DFT results

r²SCAN gives Al2Ca4N in No. 141 an absorptive part ε_2 of the interband dielectric function averaged from 800 to 2500 nm of 12.
r²SCAN gives Pt2CaB in No. 180 an absorptive part ε_2 of the interband dielectric function averaged from 800 to 2500 nm of 30.
r²SCAN gives Zn2Cu2La3As4 in No. 164 an absorptive part ε_2 of the interband dielectric function averaged from 800 to 2500 nm of 7.2.
r²SCAN predicts that Ir2MoV in No. 123 has an absorptive part ε_2 of the interband dielectric function averaged from 800 to 2500 nm of 29.
r²SCAN predicts that FeCoB in Fmmm has an absorptive part ε_2 of the interband dielectric function averaged from 800 to 2500 nm of 42.
r²SCAN gives Al9HfY2 in No. 123 an absorptive part ε_2 of the interband dielectric function averaged from 800 to 2500 nm of 27.
r²SCAN predicts that Pd6LaCa8 in No. 148 has an absorptive part ε_2 of the interband dielectric function averaged from 800 to 2500 nm of 37.
r²SCAN predicts that ScY2CSb in No. 123 has an absorptive part ε_2 of the interband dielectric function averaged from 800 to 2500 nm of 16.
r²SCAN gives DyPtGe in Pnma an absorptive part ε_2 of the interband dielectric function averaged from 800 to 2500 nm of 20.
r²SCAN+rVV10 gives NiCo2Se6 in C2/m an absorptive part ε_2 of the interband dielectric function averaged from 800 to 2500 nm of 23.
r²SCAN gives ZnRh2Ta in No. 139 an absorptive part ε_2 of the interband dielectric function averaged from 800 to 2500 nm of 23.
r²SCAN predicts that Hf2PdAl3 in P63/mmc has an absorptive part ε_2 of the interband dielectric function averaged from 800 to 2500 nm of 36.
r²SCAN predicts that RhLaCaGe2 in No. 12 has an absorptive part ε_2 of the interband dielectric function averaged from 800 to 2500 nm of 26.
r²SCAN+rVV10 predicts that Ge2Te2S in No. 36 has an absorptive part ε_2 of the interband dielectric function averaged from 800 to 2500 nm of 29.
r²SCAN predicts that Pd6YGe in No. 123 has an absorptive part ε_2 of the interband dielectric function averaged from 800 to 2500 nm of 26.
r²SCAN gives RhLaGeSi2 in No. 107 an absorptive part ε_2 of the interband dielectric function averaged from 800 to 2500 nm of 33.
r²SCAN gives CuRhB in No. 43 an absorptive part ε_2 of the interband dielectric function averaged from 800 to 2500 nm of 36.
r²SCAN gives ScIr2B2 in I4/mmm an absorptive part ε_2 of the interband dielectric function averaged from 800 to 2500 nm of 21.
r²SCAN gives Ga2Ir3Mg in No. 123 an absorptive part ε_2 of the interband dielectric function averaged from 800 to 2500 nm of 16.
r²SCAN predicts that Ni8As in No. 139 has an absorptive part ε_2 of the interband dielectric function averaged from 800 to 2500 nm of 54.
r²SCAN gives Al3PtPd3Si in No. 146 an absorptive part ε_2 of the interband dielectric function averaged from 800 to 2500 nm of 15.
r²SCAN predicts that Au6MgCa2 in No. 164 has an absorptive part ε_2 of the interband dielectric function averaged from 800 to 2500 nm of 33.
r²SCAN predicts that Al4RuNi3 in No. 123 has an absorptive part ε_2 of the interband dielectric function averaged from 800 to 2500 nm of 27.
r²SCAN predicts that Au2RhHf in No. 63 has an absorptive part ε_2 of the interband dielectric function averaged from 800 to 2500 nm of 26.
r²SCAN predicts that AuRh3Zr2 in No. 164 has an absorptive part ε_2 of the interband dielectric function averaged from 800 to 2500 nm of 34.
r²SCAN predicts that Ga5ZnTi4 in No. 83 has an absorptive part ε_2 of the interband dielectric function averaged from 800 to 2500 nm of 32.
r²SCAN gives MoHf2Sb in No. 123 an absorptive part ε_2 of the interband dielectric function averaged from 800 to 2500 nm of 23.
r²SCAN predicts that Ni2IrZnB in P4/mmm has an absorptive part ε_2 of the interband dielectric function averaged from 800 to 2500 nm of 45.
r²SCAN gives Rh5Ge2As in No. 55 an absorptive part ε_2 of the interband dielectric function averaged from 800 to 2500 nm of 42.
r²SCAN predicts that Zr4AuC3 in P63/mmc has an absorptive part ε_2 of the interband dielectric function averaged from 800 to 2500 nm of 32.
r²SCAN predicts that Ga2Pd5Ca in No. 71 has an absorptive part ε_2 of the interband dielectric function averaged from 800 to 2500 nm of 30.
r²SCAN predicts that Y3NiAl3Ge2 in P-62m has an absorptive part ε_2 of the interband dielectric function averaged from 800 to 2500 nm of 16.